formula & symmetry & theory & remark & formation energy [eV/atom] \\
\hline
ordered Mg0.25Cd0.5Zn0.25Se & No. 111 & DFT (LDA) & doubtful: it includes the strain energy of another functional's geometry & -0.72 \\
ScTaB2 & No. 38 & DFT (LDA) & - & -0.66 \\